First-principles data

compound & space group & system & functional & remark & result \\
\hline
Sr6Al7O16 & I-43d & - & r2SCAN & - & formation energy -3.2 eV/atom \\
Sc₃O₂F₅ & No. 62 & absolute temperature 300 K & r2SCAN & - & frequency at which the normalised accumulated lattice thermal conductivity for 100 nm crystallites reaches 50% 108 1/cm; frequency at which the normalised accumulated lattice thermal conductivity for 100 nm crystallites reaches 90% 276 1/cm \\
cubic disodium tungstate & - & absolute temperature 600 K & r2SCAN & - & median mean free path of heat-carrying phonons 4.6 nm; median group velocity of heat-carrying phonons 2.2 km s⁻¹; κ-weighted median phonon relaxation time 2.0 ps \\
Mg3BiSb & P3m1 & - & r²SCAN and r²SCAN+rVV10 & - & highest linear electro-optical (Pockels) coefficient 0.22 pm/V; maximum electro-optic figure of merit n³r 10.0 pm/V; largest n³r divided by the dielectric constant along the field 0.38 pm/V \\
CaZn₂Sb₂ (calcium zinc antimonide) & No. 164 & absolute temperature 300 K & r²SCAN+rVV10 & - & frequency ω at which the normalized cumulative κL reaches 50% 40 1/cm; frequency ω at which the normalized cumulative κL reaches 90% 89 1/cm \\
K₃AuSe₂ (potassium gold selenide) & No. 167 & p-type transport & r²SCAN with spin–orbit coupling & The holes are so heavy that they may hop rather than move in bands, which the calculation assumes & S at carrier concentration 1e+18 cm⁻³ and T = 600 K 775 μV/K; S at carrier concentration 1e+19 cm⁻³ and T = 600 K 577 μV/K; S at carrier concentration 1e+20 cm⁻³ and T = 600 K 378 μV/K; S at carrier concentration 1e+21 cm⁻³ and T = 600 K 178 μV/K \\
Zr2Nb2Rh & I4/mmm & - & r2SCAN & - & superconducting transition temperature for μ* = 0.10 6.1 K; superconducting transition temperature for μ* = 0.16 3.1 K \\
MgCd₂ZnTe₄ (magnesium cadmium zinc telluride) & No. 82 & - & r²SCAN+rVV10 & - & average on-site force constant of Mg 84 N/m; average on-site force constant of Cd 77 N/m; average on-site force constant of Zn 81 N/m; average on-site force constant of Te 107 N/m \\
CdSb₂ (cadmium antimonide) & No. 98 & - & r²SCAN with spin–orbit coupling & The undoped crystal's own electrons and holes change the coefficient by 10 μV/K or more up to 10¹⁸ per cm³ at 300 K, up to 10¹⁹ at 600 K and up to 10²⁰ at 900 K, and the second set's often at heavier doping and lower temperature too. Those values, of which some even have their sign reversed, hang on the gap, and on giving electrons and holes the same relaxation time. r2SCAN usually makes a gap too narrow. HSE06 gives these bands a gap of 0.34 eV & σaa/τ at zero doping and T = 300 K 0.048 ×10¹⁸ per Ω m s; σaa/τ at zero doping and T = 600 K 0.65 ×10¹⁸ per Ω m s; σaa/τ at zero doping and T = 900 K 2.3 ×10¹⁸ per Ω m s; undoped electrical conductivity over relaxation time along the c axis at room temperature 0.10 ×10¹⁸ per Ω m s; undoped electrical conductivity over relaxation time along the c axis at 600 K 1.3 ×10¹⁸ per Ω m s; undoped electrical conductivity over relaxation time along the c axis at 900 K 4.4 ×10¹⁸ per Ω m s \\
Zn2MoO4(SeO3) & P21 & - & r2SCAN & - & one-dimensional r.m.s. amplitude of vibration of zinc atoms at 298 K 0.107 angstrom; one-dimensional r.m.s. amplitude of vibration of molybdenum atoms at 298 K 0.102 angstrom; one-dimensional r.m.s. amplitude of vibration of selenium atoms at 298 K 0.097 angstrom; one-dimensional r.m.s. amplitude of vibration of oxygen atoms at 298 K 0.131 angstrom \\
Fe2ZrO5 & Cmcm & at 600 K & r²SCAN+U & - & frequency at which the normalised accumulated lattice thermal conductivity for 100 nm crystallites reaches 50% 83 1/cm; frequency at which the normalised accumulated lattice thermal conductivity for 100 nm crystallites reaches 90% 347 1/cm \\
Ba₃SnS₅ (barium tin sulfide) & No. 140 & - & r²SCAN and r²SCAN+rVV10 & has imaginary modes & high-frequency dielectric constant ε∞ 5.14; refractive index (RI) 2.27; linear birefringence 0.048; reflectivity below the band gap 0.151; electronic part of the polarisability (αel) 35.2 Å³ per formula unit; highest polar LO phonon frequency 423 1/cm \\